Calculated properties

Within PBEsol, SrPbSSe [R3m] is found to have a Debye temperature ΘD from the average sound velocity of 240.9 K.